* cubic F6 In2 Mn1 Zn1 (space group Fm3̄m), uniaxial ε_[110] = -3%, ε⊥ = 0: N12 highest spin moment of any atom 4.507 μB
* tetragonal Dy1 F2 Ga1 H4 (space group I4/mmm): PBEsol+SOC highest spin moment of any atom 4.639 μB, maximum absolute local orbital moment 2.733 μB
* trigonal F6 Mn2 Sn1 (space group P3̄1m): PBEsol+U highest spin moment of any atom 4.674 μB
* Y2ZnMnO6 (space group C2/m), spins alternating (010) planes: HSE06 highest spin moment of any atom 2.920 μB
* rhombohedral Al1 O3 Ti1 (space group R3m): HSE06 highest spin moment of any atom 0.892 μB, median optical excitation energy 9.183 eV
* MgIrF6 (space group R-3): TM highest spin moment of any atom 0.720 μB
* trigonal Mn1 N2 S2 (space group P3̄m1): rev-vdW-DF2 highest spin moment of any atom 2.772 μB
* CuMoO₄-III: HSE06 highest spin moment of any atom 0.754 μB
* AgNiRhCl6 (space group P-31m): vdW-DF-cx highest spin moment of any atom 1.419 μB
* orthorhombic Te1 V1 (space group Cmcm), uniaxial strain ∥ [100]: +2.4%: PBEsol (remark: doubtful: the result may have an error that comes from the set-up or the analysis) highest spin moment of any atom 1.827 μB
* rhombohedral Al1 Cr1 Ga1 In1 O6 (space group R3), moments aligned ↑↑↓: PBEsol highest spin moment of any atom 2.323 μB, magnetic energy difference ΔE vs. the FM-start calculation -2.746 meV per Cr atom
* tetragonal BiFeO₃: rSCAN highest spin moment of any atom 3.902 μB [measured: BiFeO3 (R3c): ordered moment 3.8 μB (for Fe, approximate)]
* MnNiV2O7 (space group C2): r2SCAN (remark: not the ground state) highest spin moment of any atom 4.138 μB
* K3FeO4 (space group I4/mmm): LAK highest spin moment of any atom 3.101 μB
* trigonal Cs2 F6 Mn1 (space group P3̄m1), biaxial ε∥ = -1%, (0001) plane: B1WC highest spin moment of any atom 2.812 μB
* orthorhombic Fe1 O3 Ti1 (space group Pnma), lattice parameters set to CdTiO₃ values: HSE06 highest spin moment of any atom 3.695 μB [measured: unstrained Fe1 O3 Ti1 (ilmenite, R-3): ordered moment 4 μB (for Fe)]